Calculations on Ag3Fe2O5 (space group P-1) with r²SCAN+U yield a magnetization M of 0.00 μB/atom.
With r²SCAN+rVV10, we obtain for cesium nitrite (space group Imm2) a cell volume per atom of 24.5 Å3/atom.
Calculations on cubic potassium hexabromoplatinate(IV) with G0W0@r²SCAN (with r²SCAN's spin-orbit coupling added) yield a theoretical Eg^dir (G0W0+SOC) of 3.10 eV and a theoretical difference between the direct and fundamental band gaps (G0W0+SOC) of 0.09 eV.
With DFT (r2SCAN), we obtain for CaFeN2 (space group I-42d) a highest magnetic moment on any atom of 2.40 Bohr magnetons, a saturation magnetisation μ_0M_s of 0.00 T, a magnitude of the spin polarisation P at the Fermi energy of 0.0 % and a magnetic energy difference ΔE = E_other − EFM (lowest-energy other order) of -397 meV per magnetic atom.
Calculations on Cs5Au3Sn2 (space group P-4) with DFT (r2SCAN) yield a density of 5.11 g/cm^3 and an atomisation energy per atom of 2.34 eV per atom.
Calculations on Na3Y3I2Br10 (space group P2/m) with DFT (PBE) yield a magnetization M of 0.00 μB/atom.
Calculations on Mn2VPN4 (space group P21) with DFT (r2SCAN) yield a maximum spin polarization of the current over all directions of 0.0 %, a maximum altermagnetic splitting ΔE_max of 0.00 eV, an average AM spin splitting of 0.000 eV and an altermagnetic (AM) stabilisation energy ΔE = min(E_non-AM) − min(EAM) of -13.7 meV per magnetic atom.
With r²SCAN+U, we obtain for Li13Cr5O18 (space group C2/c) a density of 3.57 g/cm^3 and a formation energy ΔEcp relative to the most competing phases of 50 meV/atom.
With DFT (r2SCAN), we obtain for FeIr4Al3 (space group Im-3m) a density of 13.97 g/cm^3, a formation energy ΔEcp relative to the most competing phases of -7 meV/atom, an atomisation energy per atom of 6.33 eV per atom and a DOS(EF) of 0.35 per eV per atom.
With r²SCAN+rVV10, we obtain for OsRhSb5Se (space group P1) a cell volume per atom of 24.2 Å3/atom.
With DFT (r2SCAN), we obtain for K2RuSbO6 (space group R-3) a density of 4.41 g/cm^3.
Calculations on LaNi2B2 (space group C2/c) with DFT (r2SCAN) yield a formation enthalpy of -0.48 eV per atom.
Calculations on elpasolite cesium silver antimony chloride with DFT (r2SCAN) yield a magnetization M of 0.00 μB/atom.
With the free ion's multiplets, we obtain for BaTbAgS3 (space group C2/m) a μ_eff (free f ion, 300 K) of 9.7 Bohr magnetons.
With DFT (r2SCAN), we obtain for Pb3O2S (space group I4/mmm) a cell volume per atom of 31.2 Å3/atom.
With r²SCAN+U, we obtain for HgNiF5 (space group C2/m) a formation enthalpy of -1.74 eV per atom.
With r²SCAN+rVV10, we obtain for vanadium(II) chloride (space group Pmmn) a cell volume per atom of 21.0 Å3/atom.
With DFT (r2SCAN), we obtain for LuZr2CuGa2 (space group Cmcm) (without spin polarization) a formation enthalpy of -0.47 eV per atom.
With r²SCAN+U, we obtain for Ac2CoMoO6 (space group P-1) a theoretical bandgap of 1.45 eV.
With DFT (r2SCAN), we obtain for LiLa (space group Pm-3m) a cell volume per atom of 30.2 Å3/atom.
Calculations on ordered PbTe0.8Se0.2 (space group I4/mmm) with r²SCAN+rVV10 yield a magnetization M of 0.00 μB/atom.
With DFT (r2SCAN), we obtain for Cs3O(CN) (space group R3c) a formation enthalpy of -0.73 eV per atom.
With r²SCAN+U, we obtain for KNiFeF6 (space group P4_2/mmc) a theoretical minimum vertical gap between the valence and conduction bands of 2.91 eV.
With r²SCAN+rVV10, we obtain for RbAu2Br6Cl (space group P-1) a cell volume per atom of 30.8 Å3/atom.
With DFT (r2SCAN), we obtain for NaCuFe2S4 (space group Cm) a highest magnetic moment on any atom of 3.36 Bohr magnetons, a saturation magnetisation μ_0M_s of 0.00 T and a magnetic energy difference ΔE = E_other − EFM (lowest-energy other order) of -426.5 meV per magnetic atom.
Calculations on CaGe2O5 (space group P-1) (gap: G0W0, wavelength: 589, thickness: 500) with r²SCAN with independent particles and G0W0's gap, at long wavelengths yield an independent-particle refractive index in the long-wavelength limit of 1.78 and a static birefringence Δn (IPA) of 0.041.
Calculations on palladium(II) chloride (space group Imma) with r²SCAN+rVV10 yield a density of 4.42 g/cm^3, a formation energy ΔEcp relative to the most competing phases of 84 meV/atom and an atomisation energy per atom of 2.98 eV per atom. In the lab, PdCl2 (phase not stated) shows a density of 4 g/cm³ (291 K) and a cohesive energy of 2.83 eV per atom (heats of formation).
With an independent-particle absorption spectrum (r²SCAN+D4, shifted to HSE06's gap), we obtain for bismuth tellurochloride (space group P3m1) (gap: HSE06, wavelength: 589, thickness: 500) a theoretical absorption onset relative to the band gap of 0.28 eV, a difference in optical absorption threshold between polarizations of 0.27 eV, an absorption coefficient at 589 nm of 0.78 per μm and a theoretical maximum solar cell efficiency for a film 500 nm thick of 18.2 %.
Calculations on RbSrBr3 (space group Cmcm) with r²SCAN+rVV10 yield a formation enthalpy of -2.26 eV per atom.
With r²SCAN+rVV10, we obtain for RbAsCl6 (space group R-3m) a cell volume per atom of 26.5 Å3/atom.
With hybrid DFT (HSE06), we obtain for strontium hexafluorosilicate (space group P4_2/mcm) a theoretical minimum vertical gap between the valence and conduction bands of 9.76 eV.
With hybrid DFT (HSE06), we obtain for AcBr3 (space group P63/m) a theoretical minimum vertical gap between the valence and conduction bands of 5.17 eV.